gaseous MoCl2(NMe2)⁺, triplet, cation of: dichloro(dimethylamido)molybdenum
functional: B2GP-PLYP-D3(BJ)//ωB97X-D3(BJ)
remark: the singlet is spin-contaminated, so the true gap is probably about twice this; spin-contaminated
singlet–triplet electronic energy gap (E$_{S}$ − E$_{T}$): 0.12 eV

gaseous Ti(OMe)2, name: dimethoxotitanium
functional: ωB97M-V//ωB97X-D3(BJ)
remark: the singlet is spin-contaminated, so the true gap is probably about twice this
singlet–triplet electronic energy gap (E$_{S}$ − E$_{T}$): 0.29 eV

gaseous ReOCl, name: chlorooxorhenium
functional: PBE0-D3(BJ)//ωB97X-D3(BJ)
remark: the singlet is spin-contaminated, so the true gap is probably about twice this
singlet–triplet electronic energy gap (E$_{S}$ − E$_{T}$): 0.36 eV

gaseous NiCp(OH), name: (cyclopentadienyl)(hydroxo)nickel
functional: PBE0-D3(BJ)//ωB97X-D3(BJ)
remark: the singlet is spin-contaminated, so the true gap is probably about twice this
singlet–triplet electronic energy gap (E$_{S}$ − E$_{T}$): 0.46 eV

gaseous RuHF2⁺, triplet, cation of: difluorohydridoruthenium
functional: ωB97M-V//ωB97X-D3(BJ)
remark: the singlet is spin-contaminated, so the true gap is probably about twice this
singlet–triplet electronic energy gap (E$_{S}$ − E$_{T}$): 0.32 eV

gaseous Nb(NtBu)⁺, triplet, cation of: (tert-butylimido)niobium
functional: ωB97M-V//ωB97X-D3(BJ)
remark: the singlet is spin-contaminated, so the true gap is probably about twice this
singlet–triplet electronic energy gap (E$_{S}$ − E$_{T}$): 0.35 eV

gaseous BS⁺, triplet, cation of: boron monosulfide
functional: B2GP-PLYP-D3(BJ)//ωB97X-D3(BJ)
remark: the singlet is spin-contaminated, so the true gap is probably about twice this
singlet–triplet electronic energy gap (E$_{S}$ − E$_{T}$): 0.11 eV

gaseous ZrEtCl, name: chloro(ethyl)zirconium
functional: r²SCAN-D4//ωB97X-D3(BJ)
remark: the singlet is spin-contaminated, so the true gap may differ much; a ground state's spin is unsure
singlet–triplet electronic energy gap (E$_{S}$ − E$_{T}$): 0.18 eV

gaseous Mo(iPrCp)H, name: hydrido(isopropylcyclopentadienyl)molybdenum
functional: B2GP-PLYP-D3(BJ)//ωB97X-D3(BJ)
remark: the singlet is spin-contaminated, so the true gap is probably about twice this; a ground state's spin is unsure
singlet–triplet electronic energy gap (E$_{S}$ − E$_{T}$): 0.22 eV

gaseous BiS⁻, triplet, anion of: bismuth monosulfide
functional: ωB97M-V//ωB97X-D3(BJ)
remark: the singlet is spin-contaminated, so the true gap is probably about twice this
singlet–triplet electronic energy gap (E$_{S}$ − E$_{T}$): 0.19 eV

gaseous Nb(NtBu)⁻, triplet, anion of: (tert-butylimido)niobium
functional: r²SCAN-D4//ωB97X-D3(BJ)
remark: the singlet is spin-contaminated, so the true gap is probably about twice this
singlet–triplet electronic energy gap (E$_{S}$ − E$_{T}$): 0.21 eV

gaseous Mo(NtBu)(NMe2)⁺, triplet, cation of: (tert-butylimido)(dimethylamido)molybdenum
functional: r²SCAN-D4//ωB97X-D3(BJ)
remark: the singlet is spin-contaminated, so the true gap may differ much; a ground state's spin is unsure
singlet–triplet electronic energy gap (E$_{S}$ − E$_{T}$): 0.28 eV

gaseous PO⁻, triplet, anion of: phosphorus monoxide
functional: r²SCAN-D4//ωB97X-D3(BJ)
remark: the singlet is spin-contaminated, so the true gap is probably about twice this
singlet–triplet electronic energy gap (E$_{S}$ − E$_{T}$): 0.25 eV

gaseous BH(AsH3), name: (arsine)hydridoboron
functional: B2GP-PLYP-D3(BJ)//ωB97X-D3(BJ)
remark: a ground state's spin is unsure; a species has a lower, rearranged form; the neutral has a lower form
singlet–triplet electronic energy gap (E$_{S}$ − E$_{T}$): 0.04 eV

gaseous ReS2⁻, triplet, anion of: rhenium disulfide
functional: r²SCAN-D4//ωB97X-D3(BJ)
remark: the singlet is spin-contaminated, so the true gap is probably about twice this
singlet–triplet electronic energy gap (E$_{S}$ − E$_{T}$): 0.03 eV

gaseous WS2, name: tungsten disulfide
functional: ωB97M-V//ωB97X-D3(BJ)
remark: the singlet is spin-contaminated, so the true gap may differ much; a ground state's spin is unsure
singlet–triplet electronic energy gap (E$_{S}$ − E$_{T}$): 0.09 eV

gaseous ZrCp(NH2), name: amido(cyclopentadienyl)zirconium
functional: PBE0-D3(BJ)//ωB97X-D3(BJ)
remark: the singlet is spin-contaminated, so the true gap is probably about twice this
singlet–triplet electronic energy gap (E$_{S}$ − E$_{T}$): 0.17 eV

gaseous Mo(MeCp)(NO), name: (methylcyclopentadienyl)(nitrosyl)molybdenum
functional: ωB97M-V//ωB97X-D3(BJ)
remark: a ground state's spin is unsure
singlet–triplet electronic energy gap (E$_{S}$ − E$_{T}$): 0.10 eV
quintet-state electronic energy with respect to the triplet state: 0.35 eV

gaseous SiCl(NH3)⁻, triplet, in loosely held pieces, anion of: amminechlorosilicon
functional: PBE0-D3(BJ)//ωB97X-D3(BJ)
remark: the singlet is spin-contaminated, so the true gap is probably about twice this
singlet–triplet electronic energy gap (E$_{S}$ − E$_{T}$): 0.21 eV

gaseous GeN⁺, triplet, cation of: germanium mononitride
functional: ωB97M-V//ωB97X-D3(BJ)
remark: the singlet is spin-contaminated, so the true gap is probably about twice this
singlet–triplet electronic energy gap (E$_{S}$ − E$_{T}$): 0.63 eV

gaseous Si(NSi2H6)⁻, triplet, anion of: (disilylamido)silicon
functional: PBE0-D3(BJ)//ωB97X-D3(BJ)
remark: the singlet is spin-contaminated, so the true gap is probably about twice this
singlet–triplet electronic energy gap (E$_{S}$ − E$_{T}$): 0.16 eV

gaseous CrO2Cl⁻, triplet, anion of: chlorodioxochromium
functional: ωB97M-V//ωB97X-D3(BJ)
remark: the singlet is spin-contaminated, so the true gap is probably about twice this
singlet–triplet electronic energy gap (E$_{S}$ − E$_{T}$): 0.34 eV

gaseous NiCl⁻, triplet, anion of: nickel monochloride
functional: B2GP-PLYP-D3(BJ)//ωB97X-D3(BJ)
remark: the singlet is spin-contaminated, so the true gap is probably about twice this; a ground state's spin is unsure
singlet–triplet electronic energy gap (E$_{S}$ − E$_{T}$): -0.49 eV

gaseous Fe(CO)3(CNMe), name: tricarbonyl(methyl isocyanide)iron
functional: PBE0-D3(BJ)//ωB97X-D3(BJ)
remark: a ground state's spin is unsure
singlet–triplet electronic energy gap (E$_{S}$ − E$_{T}$): 0.36 eV